wurtzite AlN [P63mc], Si on Al's site next to a vacancy of N, charge -1, Cs symmetry; PBEsol at r²SCAN's lattice; mean Si–N distance (defect Si to 3 N neighbours): 1.854 Å